Within r²SCAN, Sc2RuAuC [P4/mmm] is found to have a principal component of the electric field gradient at the gold site of 0.99 ×10²¹ V/m², a quadrupole asymmetry parameter for gold of 0.00, an unsigned quadrupole coupling constant (QCC) of Au of 13.1 MHz and an Au NQR frequency ν_NQR (highest line) of 6.54 MHz. Within r²SCAN, RbAu(IO3)4 [C2] is found to have a √⟨u_a²⟩ of Rb at 298 K of 0.125 angstrom, a √⟨u_b²⟩ of Rb at 298 K of 0.150 angstrom, a root-mean-square displacement of rubidium along the c axis at 298 K of 0.157 angstrom, a √⟨u_a²⟩ of Au at 298 K of 0.096 angstrom, a √⟨u_b²⟩ of Au at 298 K of 0.105 angstrom and a root-mean-square displacement of gold along the c axis at 298 K of 0.106 angstrom. Ba2EuBiO6 [P-1] was studied in r²SCAN, where its net magnetization equals 0.0 Bohr magnetons per atom. CrRh4Pt [Pmmm] was studied in r2SCAN with spin–orbit coupling, where its orbital moment μL of Cr for b-axis magnetisation equals 0.013 μ_B and its Cr orbital moment for magnetization along the a axis equals 0.018 μ_B. The 193Ir Mössbauer spectrum of BaRhIrCu [R3m] was studied in r²SCAN, where its nuclear quadrupole splitting of Ir equals 2.98 mm/s, its principal component of the electric field gradient at the iridium site equals 19.3 ×10²¹ V/m² and its quadrupole asymmetry parameter for iridium equals 0.00. Within r²SCAN, La3Au2 [C2/m] is found to have a principal component of the electric field gradient at the gold site of 29.4 ×10²¹ V/m², a quadrupole asymmetry parameter for gold of 0.50, an unsigned quadrupole coupling constant (QCC) of Au of 389 MHz and an Au NQR frequency ν_NQR (highest line) of 203 MHz. epsilon-GaSe was studied in r2SCAN with spin–orbit coupling, where its intrinsic Seebeck coefficient at 600 K equals -125 uV/K and its intrinsic Seebeck coefficient at 900 K equals -94 uV/K. Within r2SCAN with spin–orbit coupling, V2NiPt8 [Immm] is found to have a magnetocrystalline anisotropy constant of 0.40 MJ/m³ and a MAE of 0.41 meV per magnetic atom.